PBEsol gives the (11 -1 1) surface of Ni (Fm-3m) (unreconstructed, vicinal to (100)) (remark: not checked against measurements) a work function of 4.97 eV. HSE06 gives an O atom (bonded to 3 Si at 1.79 to 1.84 Å; 3.9 Å from the defect's centre; 4.8 Å into the amorphous SiO2 from the other interface) at an O vacancy (charge +2; 6.2 Å into the amorphous SiO2 from the interface) in a stack of monoclinic-phase (001) HfO₂ on top of a-SiO₂ (remark: one small model of the interface; includes a wider rearrangement of the stack; not converged with the cell's size) an intrinsic-atomic-orbital (IAO) charge of O (ground state) of -0.84 e. transition-state theory on HSE06//r2SCAN+rVV10 with r2SCAN+rVV10's prefactor predicts that a single Mn adatom on bare GaAs(110) (remark: the same calculation in r2SCAN+rVV10 missed its lab check on barriers) has a rate per path of hopping in the second easiest direction (25 °C) of 9.7e-09 s⁻¹, a rate per path of hopping in the second easiest direction (100 °C) of 0.00013 s⁻¹, a rate per path of hopping in the second easiest direction (250 °C) of 6.3 s⁻¹ and a rate per path of hopping in the second easiest direction (400 °C) of 2500 s⁻¹. HSE06 band edges on the r2SCAN+rVV10 line-up predicts that tetragonal P4mm BaTiO₃ (001) grown on a SrO-terminated SrRuO₃(001) bottom electrode and capped with an Al(001) top electrode, in short circuit (17 cation planes thick, ending in TiO2, cubic perovskite SrRuO3 and fcc Al strained to fit the film, abrupt single-domain model, polarized away from the top interface, reached by spontaneous reversal from the opposite polarity) (remark: this method missed its lab check; an electrode reconstructed; carriers spilled into the film in r2SCAN+rVV10, so barriers and fields reflect a pinned band edge, not the interface) has an electron barrier (interface that the polarization points away from) of 0.07 eV, an electron barrier (interface that the polarization points toward) of 0.50 eV, a hole barrier (interface that the polarization points away from) of 3.27 eV and a hole barrier (interface that the polarization points toward) of 2.84 eV. r²SCAN predicts that a Ga atom (bonded to 4 O; 3.31 Å from the defect) at an O vacancy (charge +2; the missing O was bonded to 3 Ga; nearest metals Ga at 2.3 Å, Ga at 2.3 Å, Ga at 2.5 Å, Ga at 3.1 Å and Ga at 3.1 Å) in a-Ga₂O₃ (remark: not checked against measurements; a learned potential made the glass; without the cell's charged background, about 0.2 eV higher per unit of positive charge; with the core hole its sign may differ) has an initial-state Ga 1s binding-energy shift (relative to its element's mean in the defect-free film) of 0.50 eV and an initial-state Ga 1s binding-energy shift (relative to the same atom without the defect) of 0.47 eV. PBEsol predicts that the band of the O-H stretch of OH bonded to Al (the lower in wavenumber of 2 such; one mode per cell) at the reacting site before the step O-H* + HfCl4 → O-HfCl3* + HCl on Al₂O₃ (amorphous, surface OH: 7.2 nm⁻²) (1.1 nm² cell) (remark: one small patch, and a learned potential made the glass; other bonds also changed, which the equation doesn't show) has a mean length of the stretching bonds of 0.969 Å. HSE06 on r2SCAN geometries predicts that a Zn atom (bonded to 5 O; 3.38 Å from the defect) at interstitial H (charge -1; as H on metal; nearest metals Zn at 1.6 Å, Zn at 1.9 Å, Zn at 2.1 Å, Zn at 3.0 Å and Zn at 3.1 Å) in amorphous InZnO_x (In/Zn = 1/5) (remark: such values missed their lab check; a learned potential made the glass; usually not the lowest form at this charge) has a quadrupole coupling C_Q of ⁶⁷Zn of 9.0 MHz. r²SCAN predicts that a Ga atom (bonded to 4 O; 2.67 Å from the defect) at interstitial H (charge -1; as a hydroxyl; nearest metals Zn at 2.2 Å, Zn at 2.5 Å, Ga at 2.5 Å, Ga at 2.7 Å and Ga at 2.7 Å) in amorphous GaZnO_x (Ga/Zn = 2/1) (remark: not checked against measurements; a learned potential made the glass; the structure isn't a minimum in HSE06; metals trap two of the electrons; includes a lasting rearrangement of the glass; without the cell's charged background, about 0.2 eV higher per unit of positive charge; with the core hole its sign may differ) has an initial-state Ga 1s binding-energy shift (relative to its element's mean in the defect-free film) of -0.05 eV and an initial-state Ga 1s binding-energy shift (relative to the same atom without the defect) of -0.11 eV. r2SCAN on HSE06 geometries gives a pair made of a N-on-O substitution and a N-on-O substitution (N_O–N_O) in A-type lanthanum sesquioxide (charge +3, spin 1/2, on the O site with 4 La at a mean 2.39 Å and the O site with 4 La at a mean 2.39 Å, about Ci symmetry, nucleus: La with 6 O at 2.34 to 2.64 Å and 1 N at 2.99 Å, 2.99 Å from the atom with the most spin, mean of 2 alike) (remark: the isotropic part lacks core polarization) an isotropic ¹³⁹La hyperfine coupling a of -4.45 MHz and an axial ¹³⁹La hyperfine coupling b (A∥ = a + 2b) of -0.43 MHz. r2SCAN molecular dynamics gives the recoil ejection of H from the surface of initially bare Mo(110), then modified (added H: 10.7 per nm²) (kick along the outward normal to the H atom, which has 3 H-Mo bonds to the surface and is outermost, 0.84 nm² cell at 0 K) (remark: not checked against measurements) an outward kinetic energy left to the H once it has escaped (estimated after a recoil of 3.305 eV) of 0.08 eV and an outward kinetic energy left to the H once it has escaped (estimated after a recoil of 4.763 eV) of 1.56 eV. HSE06 on r2SCAN geometries predicts that an In atom (with a share of the trapped electrons; neighbours O at 2.09, 2.20 and 2.21 Å; nearest metal In at 2.80 Å; 2.71 Å from the defect) at interstitial H (charge -1; as a hydroxyl; nearest metals Ga at 2.3 Å, Ga at 2.6 Å, In at 2.7 Å, Ga at 2.8 Å and Ga at 3.1 Å) in amorphous InGaO_x (In/Ga = 1/5) (remark: such values missed their lab check, which had only other elements; a learned potential made the glass; metals trap two of the electrons, and in HSE06 such forms are almost never as stable as charge +1) has a quadrupole coupling C_Q of ¹¹⁵In of -326 MHz and a field-gradient asymmetry η of 0.30. harmonic transition-state theory on RPBE//rev-vdW-DF2 gives the reaction Co(EtCp)2* → Co(EtCp)* + (EtCp)* on Si-terminated CoSi2(111) precovered with 16.1 Si per nm² (1.49 nm² cell) (remark: DFT didn't follow the whole path; may be too fast, as any rise to the separated fragments isn't counted) a log10 of the forward rate constant in s⁻¹ (200 °C) of -5.1, a log10 of the forward rate constant in s⁻¹ (300 °C) of -1.7, a log10 of the forward rate constant in s⁻¹ (400 °C) of 0.7 and a log10 of the reaction probability per collision from the gas (300 °C) of -18.8. r2SCAN+rVV10 gives the reaction Ga(CH3)3(g) + NH2* → NH(Ga(CH3)2)* + CH4(g) (exchange with a surface group; the two bonds swap partners) at a surface In atom on otherwise clean InN(10-10) (a neighbouring N bears H, 1.61 nm² cell) (remark: not checked against measurements; a barrierless path may exist; a higher saddle may lie on the way; a lower path may exist; the surface rearranged as it relaxed) an activation barrier (from the adsorbed state) of 2.38 eV, a transition-state energy (relative to the separated reactants) of 0.36 eV and a reverse barrier (from the adsorbed products) of 1.62 eV. r2SCAN-D4/SMD//B3LYP-D4 gives the aqueous cleavage of the Sn-O bond of Sn(OH)3-OZn(OH)(H2O)2 (a cluster model of an oxide of In, Ga, Zn or Sn, such as IGZO or ITO) by H2O2 (keeping its O-O bond) (3 further explicit waters, etchant at 1 mol/L, an alternative to the lowest path found, a path on which the metal first binds the new group) (remark: this method missed its lab check; the metal has fewer neighbors than in many solids, so may react far more easily than its film; the metal may hold too few waters; ωB97M-V's barriers on metals are below measured ones; forms with a further bridge, which can be much lower, were left out) a Gibbs energy barrier at 25 °C (largest rise from the reactants or any minimum reached first) of 48.6 kJ/mol. r2SCAN-D4//ωB97X-D3(BJ) gives the Ga(CH₃)₃···NH₂ pre-reaction complex for gas-phase abstraction leading to Ga(CH₂)(CH₃)₂ + NH₃ (doublet) (remark: not checked against measurements) an enthalpy at 298 K relative to the separated reactants of -99.7 kJ/mol. r2SCAN ΔSCF on r2SCAN+rVV10 geometries predicts that an O atom (bonded to C, and to Pt of the surface; accepting an H bond from O) of intact adsorbed hexafluoroacetylacetone (enol) on bare Pt(111) (coverage 0.94 per nm²) (remark: its lab check passed, but had no case like this) has a core-level O 1s binding energy (from the Fermi level, calibrated to one measured line) of 530.22 eV. RPBE on r2SCAN geometries gives Cr diffusion by exchange with a vacancy in nickel monoaluminide (NiAl) (Pm3̄m, #221) (on Ni's site, paired with a vacancy of Ni) a magnetic moment of Cr (at the transition state) of 2.62 μB. CCSD(T)//ωB97X-D3(BJ) gives the gas-phase proton-transfer reaction WO(NH₂)₂Cl₂ + NH₃ → WO(NH₂)₃Cl + HCl (remark: the same calculation in ωB97M-V missed its lab check on transition metals' reaction enthalpies) a reaction enthalpy at 298 K of 25.6 kJ/mol. LAK on r2SCAN geometries predicts that an O atom (bonded to 2 In and 1 Ga; 3.94 Å from the defect) at an O vacancy (charge +2; the missing O was bonded to 1 In and 2 Ga; nearest metals In at 2.0 Å, Ga at 2.3 Å, Ga at 2.5 Å, Ga at 3.5 Å and Ga at 3.7 Å) in amorphous In-Ga-Zn oxide (In:Ga:Zn = 2:3:1) (remark: such values missed their lab check; a learned potential made the glass; includes a lasting rearrangement of the glass; the sign means little, as η is near 1) has a quadrupole coupling C_Q of ¹⁷O of 2.61 MHz. LAK on r2SCAN geometries gives an O atom (bonded to 2 Ga and 1 Zn; 2.70 Å from the defect) at an O vacancy (charge +2; the missing O was bonded to 1 Ga and 2 Zn; nearest metals Ga at 2.2 Å, Zn at 2.4 Å, Zn at 2.6 Å, Ga at 3.2 Å and Ga at 3.5 Å) in amorphous In-Ga-Zn oxide (In:Ga:Zn = 1:4:1) (remark: such values missed their lab check; a learned potential made the glass; includes a lasting rearrangement of the glass) a quadrupole coupling C_Q of ¹⁷O of 4.63 MHz. DD-r2SCAN gives a P-on-Si substitution (P_Si) in zircon-type ZrSiO₄ (net spin 1 μB at charge -2 and 0 μB at charge -3, in a metastable form at charge -2) (remark: it has rearranged away from the named sites; one charge is never the lowest (negative U)) a transition level above valence band (-2/-3) of 5.76 eV and a transition level below conduction band (-2/-3) of 1.92 eV. RPBE on rescaled rev-vdW-DF2 geometries gives O penetration into Cu(100) (the most weakly bound atom of an adsorbed layer of 5.1 O atoms/nm² (3 per cell), with the others left on the surface, from its most stable site on the surface to that up to 2.15 Å deep) (remark: not checked against measurements) an overall barrier (without zero-point energy) of 1.65 eV. r²SCAN predicts that W diffusion along the (101̄2)[12̄10] symmetric tilt grain boundary in hcp Ru (remark: this method missed its lab check) has a segregation energy from its most stable site in bulk Ru (negative if bound) of -0.20 eV. r²SCAN predicts that a pair made of an Y-on-Al substitution and a H interstitial defect (Y_Al–Hᵢ) in wurtzite aluminium nitride (P6₃mc, #186) (charge +1, Cs symmetry, local vibrational mode: the highest of 4, mainly a stretch of N-H) has a share of the mode's kinetic energy (on the defect's H) of 0.94, a share of the mode's kinetic energy (on an N 1.02 Å from the defect's H) of 0.06 and an angle of the motion from the c axis (for the defect's H) of 71 degrees.